Computed values

PBEsol run on ferroelectric TaLiO3, -0.8% [0001] uniaxial strain finished: unit cell dimension a = 5.152 angstrom, c-axis lattice parameter = 13.66 angstrom, volumetric mass density = 7.484 g/cm3, mean NN distance = 1.940 angstrom, shortest Li–X distance (X in the first shell) = 2.038 angstrom, distance from lithium to the furthest atom in its first coordination sphere = 2.280 angstrom; vs experiment: unstrained TaLiO3 (3m, R3c): density 7.45 g/cm³ (single crystal); unstrained TaLiO3 (R3c): a = 5.154, c = 13.781 Å (298 K, melt Ta/Li ratio 0.95)
PBEsol run on hexagonal yttrium indium gallium oxide (Y2InGaO6) (space group P-6m2), -1% [1-100] uniaxial strain finished: unit cell dimension a = 3.566 angstrom, c-axis lattice parameter = 11.85 angstrom, volumetric mass density = 5.793 g/cm3, mean NN distance = 2.056 angstrom, shortest Y–X distance (X in the first shell) = 2.266 angstrom, distance from yttrium to the furthest atom in its first coordination sphere = 2.296 angstrom